Computed values

Formula; Space group; Case; Method; Remark; Result
Al6In(100) surface; No. 12; film thickness 9.4 Å; PBE; -; WF 3.84 eV
ordered Ga0.5Al0.5N; No. 21; neutral vacancy on the N sublattice (V_N), -0.5% equibiaxial strain in (110) ∥ cubic {100}, supercell size: 32 atoms; PBE; -; "computed maximum gap around the Fermi energy 2.054 eV; computed HOMO-LUMO energy gap ΔE_HL 0.000 eV"
NbSe2; P63/mmc; sheet, 4 layers; vdW-DF-C09; -; density of states within about 0.2 eV of the Fermi energy 0.921 states/eV per atom
TiSi(010) surface; No. 65; film thickness 4.2 Å; WC; doubtful: it includes the strain energy of another functional's geometry; surface energy γ 1.23 J/m2
Ga3PAs2(010) surface; No. 44; film thickness 11.8 Å; PET-OMat-S (machine-learned potential); -; surface energy γ 0.56 J/m2
Si13C3; Pm; neutral Si interstitial, 32-atom cell; PBE; -; largest atomic shift in the host crystal 0.397 angstrom
1T-TiSe2; No. 164; -; LDA; doubtful: it includes the strain energy of another functional's geometry; E_form -1.15 eV per atom
BeFeNi2; P4/mmm; -; SevenNet-0 (machine-learned potential); -; mean atomic volume 10.2 Å^3/atom
ZrTiO4; Pmma; -; PBEsol; -; mean atomic volume 12.7 Å^3/atom
hexagonal VSi2; -; Ti atom occupying a vanadium lattice site (Ti_V), doped with 16.7% titanium; TPSS; -; density of states within about 0.4 eV of the Fermi energy 0.412 states/eV per atom
YInGa4Sc2N8; I-4m2; -; PBE; -; hole effective mass (harmonic mean over directions) 1.445 m_e
Mg3Zn2O5; C2/m; -; SevenNet-0 (machine-learned potential); -; mean atomic volume 9.9 Å^3/atom